{"compound": "SbCrO3", "space_group": "R3c", "method": "HISS", "remark": "doubtful", "total magnetic moment per atom [μB per atom]": 0.00}
{"compound": "GaS2", "space_group": "P1", "method": "r²SCAN", "ω_max(Γ) of the simulation cell [cm⁻¹]": 488.5}
{"compound": "ordered Ge0.1Si0.9", "space_group": "I-4", "method": "GFN1-xTB (tight binding)", "remark": "without LO-TO splitting", "highest phonon wavenumber at q = 0 (without LO–TO splitting) [cm⁻¹]": 441}
{"compound": "NiCoPt2Ca2P4", "space_group": "C222", "method": "PET-OMat-S (machine-learned potential)", "lowest zone-center optical phonon frequency (negative if imaginary) [cm⁻¹]": 62.75}
{"compound": "LiTaIrAl", "space_group": "F-43m", "system": "+1.5% biaxial strain in the (001) plane", "method": "PET-MAD-S 1.6 (machine-learned potential)", "cell volume per atom [Å^3/atom]": 14.6}
{"compound": "PbCa3F8", "space_group": "Pm-3m", "system": "(001) plane strained biaxially by +1.6%", "method": "B3PW91", "calculated smallest valence-to-conduction band gap at the same k-point [eV]": 7.337}
{"compound": "ordered Ga0.625Al0.375Te0.125Se0.875", "space_group": "P3m1", "system": "(0001) plane strained biaxially by -0.75%", "method": "r2SCAN+D3(BJ)", "strain-induced change in total energy [meV per atom]": 1.081, "mean in-plane stress (negative in compression) [GPa]": -0.925}
{"compound": "platinum(II) sulfide", "space_group": "P4_2/m", "system": "(001) plane strained biaxially by -1.5%", "method": "GFN1-xTB (tight binding)", "strain-induced change in total energy [meV per atom]": 3.573, "mean in-plane stress (negative in compression) [GPa]": -2.148}